r2SCAN+U run on Ruddlesden–Popper potassium tetrafluoronickelate(II) finished: lowest q = 0 optical vibrational frequency among the two magnetically ordered states = 111 1/cm, Γ-point spin-phonon shift = 10 1/cm
r2SCAN+U run on cubic cobalt(II,III) oxide finished: lowest q = 0 optical vibrational frequency among the two magnetically ordered states = 202 1/cm, Γ-point spin-phonon shift = 11 1/cm
DFT (r2SCAN) run on CsFeO2 (I-42d) finished: lowest q = 0 optical vibrational frequency among the two magnetically ordered states = -99 1/cm
r2SCAN+U run on LiMnCrO4 (Imma) finished: lowest q = 0 optical vibrational frequency among the two magnetically ordered states = 197 1/cm, Γ-point spin-phonon shift = 39 1/cm
r2SCAN+U run on NiMnF6 (R-3) finished: lowest q = 0 optical vibrational frequency among the two magnetically ordered states = 144 1/cm, Γ-point spin-phonon shift = 5 1/cm